Crystal	Method	Distance to the nearest Al atom (at the easiest hop's saddle) [Å]	Height above the clean surface's outermost atom (at the easiest hop's saddle) [Å]	Magnitude of its Hirshfeld spin moment (at the easiest hop's saddle) [μB]
single platinum adatom on aluminum (111) subjected to 3% in-plane biaxial compression	r2SCAN+rVV10	2.33	1.64	0.00